Simulation summary

When NbV6Mo5 (Cmmm) is calculated with r2SCAN meta-GGA, the niobium 4d occupation number per atom is 4.4, the occupied Nb 4d band center relative to the Fermi level is -1.91 eV, the vanadium 3d occupation number per atom is 3.9, the occupied V 3d band center relative to the Fermi level is -1.51 eV, the molybdenum 4d occupation number per atom is 5.4 and the occupied Mo 4d band center relative to the Fermi level is -2.09 eV.

We ran r2SCAN meta-GGA on TmErO₂Se (P2₁/m) and found that its erbium 5d occupation number per atom is 1.4, its centroid of the occupied Er 5d PDOS (E_VBM = 0) is -3.42 eV, its thulium 5d occupation number per atom is 1.4, its centroid of the occupied Tm 5d PDOS (E_VBM = 0) is -3.36 eV, its oxygen 2p occupation number per atom is 4.9 and its centroid of the occupied O 2p PDOS (E_VBM = 0) is -3.27 eV.

When CrMg₂SrN₄ (Pmn2₁) is calculated with r2SCAN meta-GGA, the chromium 3d occupation number per atom is 4.2, the centroid of the occupied Cr 3d PDOS (E_VBM = 0) is -3.44 eV, the nitrogen 2p occupation number per atom is 4.5 and the centroid of the occupied N 2p PDOS (E_VBM = 0) is -2.19 eV.

We ran r2SCAN meta-GGA on InCo₄Y (F4̄3m) and found that its yttrium 4d occupation number per atom is 2.5, its occupied Y 4d band center relative to the Fermi level is -2.77 eV, its cobalt 3d occupation number per atom is 7.7, its occupied Co 3d band center relative to the Fermi level is -2.66 eV, its indium 5s occupation number per atom is 1.2 and its occupied In 5s band center relative to the Fermi level is -6.59 eV.

When Zn₂Rh₅U (I4/mmm) is calculated with r2SCAN meta-GGA, the zinc 3d occupation number per atom is 10 and the occupied Zn 3d band center relative to the Fermi level is -7.24 eV.

When ZnPd₆Sb (P4/mmm) is calculated with r2SCAN meta-GGA, the antimony 5p occupation number per atom is 3.0 and the occupied Sb 5p band center relative to the Fermi level is -4.80 eV.

When UGaBaO₅ (C2/c) is calculated with r²SCAN+U, the barium 5p occupation number per atom is 5.9, the centroid of the occupied Ba 5p PDOS (E_VBM = 0) is -11.25 eV, the gallium 4s occupation number per atom is 0.6, the centroid of the occupied Ga 4s PDOS (E_VBM = 0) is -6.49 eV, the gallium 4p occupation number per atom is 0.8 and the centroid of the occupied Ga 4p PDOS (E_VBM = 0) is -3.87 eV.

We ran r2SCAN meta-GGA on V₄NbHf (F4̄3m) and found that its hafnium 5d occupation number per atom is 3.1, its occupied Hf 5d band center relative to the Fermi level is -1.29 eV, its niobium 4d occupation number per atom is 4.4, its occupied Nb 4d band center relative to the Fermi level is -1.28 eV, its vanadium 3d occupation number per atom is 4.0 and its occupied V 3d band center relative to the Fermi level is -1.08 eV.

We ran r2SCAN meta-GGA on Mn5FeGe3 (P63/mcm) and found that its germanium 4p occupation number per atom is 3.4 and its occupied Ge 4p band center relative to the Fermi level is -4.07 eV.

We ran r2SCAN meta-GGA on Al₃GaTi₂ (Cmmm) and found that its aluminum 3p occupation number per atom is 2.2 and its occupied Al 3p band center relative to the Fermi level is -3.63 eV.

When BeCaNaF₅ (C2/c) is calculated with r2SCAN meta-GGA, the fluorine 2p occupation number per atom is 5.7 and the centroid of the occupied F 2p PDOS (E_VBM = 0) is -1.38 eV.

When Sc5Rh2Al4 (Pbam) is calculated with r2SCAN meta-GGA, the scandium 3d occupation number per atom is 1.8, the occupied Sc 3d band center relative to the Fermi level is -1.90 eV, the rhodium 4d occupation number per atom is 8.4, the occupied Rh 4d band center relative to the Fermi level is -2.80 eV, the aluminum 3p occupation number per atom is 2.4 and the occupied Al 3p band center relative to the Fermi level is -2.38 eV.